DFT results

gaseous InCl2(NH3), name: amminedichloroindium by r2SCAN-D4//ωB97X-D3(BJ) (remark: not checked against measurements) → vertical ionization energy 8.12 eV, adiabatic ionization energy 7.09 eV, vertical first electron affinity 1.79 eV, EA_adiab 2.58 eV, negative-ion vertical detachment energy 3.29 eV
gaseous Ir(cod), name: (1,5-cyclooctadiene)iridium by r2SCAN-D4//ωB97X-D3(BJ) (remark: not checked against measurements) → vertical ionization energy 5.88 eV, adiabatic ionization energy 5.81 eV, vertical first electron affinity 0.46 eV, EA_adiab 0.56 eV, negative-ion vertical detachment energy 0.61 eV
gaseous RuO2Br, name: bromodioxoruthenium by r2SCAN-D4//ωB97X-D3(BJ) (remark: not checked against measurements) → vertical ionization energy 9.95 eV, vertical first electron affinity 2.75 eV, EA_adiab 3.01 eV, negative-ion vertical detachment energy 3.10 eV
gaseous ScCl2Br, name: bromodichloroscandium by B2GP-PLYP-D3(BJ)//ωB97X-D3(BJ) (remark: not checked against measurements) → vertical ionization energy 11.04 eV, adiabatic ionization energy 10.49 eV, vertical first electron affinity 1.59 eV, EA_adiab 1.84 eV, negative-ion vertical detachment energy 2.10 eV